Computed values

Q: What does r2SCAN give for an In atom (with a share of the trapped electrons; neighbours O at 2.13, 2.21, 2.22 and 2.42 Å; nearest metal Ga at 2.69 Å; 2.03 Å from the defect) at an O vacancy (charge 0; the missing O was bonded to 1 In, 1 Ga and 1 Zn; nearest metals Ga at 1.4 Å, Zn at 2.0 Å, In at 2.0 Å, In at 3.3 Å and Zn at 3.4 Å) in amorphous oxide with a metal composition of In:Ga:Zn = 2:3:1 (remark: such values missed their lab check, which had only other elements; a learned potential made the glass; the sign means little, as η is near 1)?
A: The quadrupole coupling C_Q of ¹¹⁵In is -280 MHz and the field-gradient asymmetry η is 0.94.

Task: estimate the LAK on r²SCAN geometries result for an In atom (bonded to 5 O and 1 H; to 6 O without the defect; 1.87 Å from the defect) at interstitial H (charge -1; as H on metal; nearest metals Ga at 1.8 Å, In at 1.9 Å, In at 2.7 Å, Ga at 2.9 Å and Ga at 3.4 Å) in amorphous indium-gallium oxide (1:2 In:Ga) (remark: such values missed their lab check, which had only other elements; a learned potential made the glass; usually not the lowest form at this charge).
Answer: quadrupole coupling C_Q of ¹¹⁵In -131 MHz

Task: estimate the HSE06 on r²SCAN geometries result for an In atom (bonded to 5 O at 2.05 to 2.33 Å) in a-InGaZnO4 cooled at a rate of 3 × 10¹² K/s (defect-free, quenched sample 2) (remark: such values missed their lab check, which had only other elements; a learned potential made the glass).
Answer: quadrupole coupling C_Q of ¹¹⁵In -191 MHz

Task: estimate the HSE06 on r²SCAN geometries result for an In atom (bonded to 5 O; to 6 O without the defect; 2.60 Å from the defect) at an O vacancy (charge +2; the missing O was bonded to 4 In; nearest metals In at 2.3 Å, In at 2.3 Å, In at 2.6 Å, In at 2.6 Å and In at 3.3 Å) in amorphous oxide with a metal composition of In:Ga:Zn = 4:2:3 (remark: such values missed their lab check, which had only other elements; a learned potential made the glass).
Answer: quadrupole coupling C_Q of ¹¹⁵In -271 MHz

Q: What does HSE06 on r²SCAN geometries give for an In atom (bonded to 5 O; 2.81 Å from the defect) at an O vacancy holding one H (charge -1; as H on metal; the missing O was bonded to 3 In; nearest metals In at 1.9 Å, In at 2.0 Å, In at 2.4 Å, In at 2.7 Å and Zn at 4.0 Å) in amorphous indium-zinc oxide (5:1 In:Zn) (remark: such values missed their lab check, which had only other elements; a learned potential made the glass; the structure isn't a minimum in HSE06; it may ionize in a larger cell; metals trap two of the electrons, and in HSE06 such forms are almost never as stable as charge +1)?
A: The quadrupole coupling C_Q of ¹¹⁵In is 252 MHz.

Task: estimate the r2SCAN result for an In atom (bonded to 5 O; 3.69 Å from the defect) at an O vacancy holding two H (charge +2; as one H on metal and a hydroxyl; the missing O was bonded to 3 In and 1 Zn; nearest metals Zn at 1.9 Å, In at 2.1 Å, In at 2.2 Å, In at 2.4 Å and In at 3.6 Å) in amorphous oxide with a metal composition of In:Ga:Zn = 4:1:1 (remark: such values missed their lab check, which had only other elements; a learned potential made the glass).
Answer: quadrupole coupling C_Q of ¹¹⁵In -202 MHz and field-gradient asymmetry η 0.85

Task: estimate the LAK on r²SCAN geometries result for an In atom (with a share of the trapped electrons; neighbours O at 2.10, 2.11, 2.23 and 2.25 Å; nearest metal In at 2.88 Å; 2.35 Å from the defect) at an O vacancy holding one H (charge -1; as H on metal; the missing O was bonded to 3 In; nearest metals In at 1.9 Å, In at 2.2 Å, In at 2.4 Å, In at 2.5 Å and Ga at 3.6 Å) in amorphous oxide with a metal composition of In:Ga:Zn = 5:1:6 (remark: such values missed their lab check, which had only other elements; a learned potential made the glass; it may ionize in a larger cell; metals trap two of the electrons, and in HSE06 such forms are almost never as stable as charge +1; includes a lasting rearrangement of the glass).
Answer: quadrupole coupling C_Q of ¹¹⁵In 263 MHz and field-gradient asymmetry η 0.48

Task: estimate the r2SCAN result for an In atom (bonded to 6 O; 3.68 Å from the defect) at an O vacancy holding two H (charge 0; as two H on metals; the missing O was bonded to 4 In; nearest metals In at 2.1 Å, In at 2.2 Å, In at 2.7 Å, In at 3.0 Å and In at 3.5 Å) in amorphous indium-zinc oxide (2:1 In:Zn) (remark: such values missed their lab check, which had only other elements; a learned potential made the glass; the structure isn't a minimum in HSE06).
Answer: quadrupole coupling C_Q of ¹¹⁵In -75 MHz and field-gradient asymmetry η 0.67

Task: estimate the r2SCAN result for an In atom (bonded to 6 O; to 7 O without the defect; 3.28 Å from the defect) at interstitial H (charge -1; as a hydroxyl; nearest metals Ga at 2.4 Å, Ga at 2.5 Å, In at 2.7 Å, In at 2.7 Å and Ga at 2.7 Å) in amorphous indium-gallium oxide (1:1 In:Ga) (remark: such values missed their lab check, which had only other elements; a learned potential made the glass; metals trap two of the electrons, and in HSE06 such forms are almost never as stable as charge +1; includes a lasting rearrangement of the glass).
Answer: quadrupole coupling C_Q of ¹¹⁵In -166 MHz and field-gradient asymmetry η 0.30

Q: What does r2SCAN give for an In atom (bonded to 6 O; 3.89 Å from the defect) at interstitial H (charge -1; as a hydroxyl; nearest metals In at 2.6 Å, In at 2.6 Å, Zn at 2.7 Å, In at 2.7 Å and In at 2.9 Å) in amorphous In-Zn oxide (In:Zn = 1:1) (remark: such values missed their lab check, which had only other elements; a learned potential made the glass; it may ionize in a larger cell; metals trap two of the electrons, and in HSE06 such forms are almost never as stable as charge +1)?
A: The quadrupole coupling C_Q of ¹¹⁵In is -136 MHz and the field-gradient asymmetry η is 0.59.

Q: What does HSE06 on r²SCAN geometries give for an In atom (bonded to 4 O and 1 H; to 5 O without the defect; 2.08 Å from the defect) at an O vacancy holding one H (charge -1; as H on metal; the missing O was bonded to 3 In; nearest metals In at 2.1 Å, In at 2.1 Å, In at 3.1 Å, In at 3.6 Å and Ga at 3.7 Å) in amorphous oxide with a metal composition of In:Ga:Zn = 10:1:1 (remark: such values missed their lab check, which had only other elements; a learned potential made the glass; it may ionize in a larger cell; metals trap two of the electrons, and in HSE06 such forms are almost never as stable as charge +1; includes a lasting rearrangement of the glass)?
A: The quadrupole coupling C_Q of ¹¹⁵In is -270 MHz.

Q: What does r2SCAN give for an In atom (bonded to 5 O at 2.07 to 2.28 Å) in amorphous oxide with a metal composition of In:Ga:Zn = 2:2:1 (defect-free, quenched sample 2) (remark: such values missed their lab check, which had only other elements; a learned potential made the glass; the sign means little, as η is near 1)?
A: The quadrupole coupling C_Q of ¹¹⁵In is -239 MHz and the field-gradient asymmetry η is 0.99.

Task: estimate the HSE06 on r²SCAN geometries result for an In atom (bonded to 6 O; to 5 O without the defect; 3.16 Å from the defect) at an O vacancy (charge +2; the missing O was bonded to 1 In and 2 Ga; nearest metals Ga at 2.0 Å, In at 2.4 Å, Ga at 2.6 Å, Zn at 2.6 Å and In at 3.2 Å) in amorphous oxide with a metal composition of In:Ga:Zn = 1:2:1 (remark: such values missed their lab check, which had only other elements; a learned potential made the glass; includes a lasting rearrangement of the glass).
Answer: quadrupole coupling C_Q of ¹¹⁵In -284 MHz

Task: estimate the r2SCAN result for an In atom (bonded to 5 O; to 4 O without the defect; 3.08 Å from the defect) at an O vacancy holding one H (charge +1; as H on metal; the missing O was bonded to 3 In; nearest metals In at 1.6 Å, In at 2.2 Å, In at 2.4 Å, In at 3.1 Å and In at 3.8 Å) in amorphous-phase In2O3 (remark: such values missed their lab check, which had only other elements; a learned potential made the glass; includes a lasting rearrangement of the glass).
Answer: quadrupole coupling C_Q of ¹¹⁵In 159 MHz and field-gradient asymmetry η 0.71

Task: estimate the HSE06 on r²SCAN geometries result for an In atom (bonded to 5 O; 3.84 Å from the defect) at an O vacancy holding one H (charge +1; as H on metal; the missing O was bonded to 3 In and 1 Zn; nearest metals Zn at 2.1 Å, In at 2.1 Å, In at 2.6 Å, In at 3.1 Å and In at 3.2 Å) in amorphous In-Zn oxide (In:Zn = 1:2) (remark: such values missed their lab check, which had only other elements; a learned potential made the glass; the sign means little, as η is near 1).
Answer: quadrupole coupling C_Q of ¹¹⁵In -185 MHz

Q: What does r2SCAN give for an In atom (bonded to 4 O; to 5 O without the defect; 2.52 Å from the defect) at an O vacancy (charge +2; the missing O was bonded to 4 In; nearest metals In at 2.4 Å, In at 2.5 Å, In at 2.6 Å, In at 3.1 Å and In at 3.2 Å) in amorphous indium-gallium oxide (3:1 In:Ga) (remark: such values missed their lab check, which had only other elements; a learned potential made the glass; includes a lasting rearrangement of the glass)?
A: The quadrupole coupling C_Q of ¹¹⁵In is -178 MHz and the field-gradient asymmetry η is 0.62.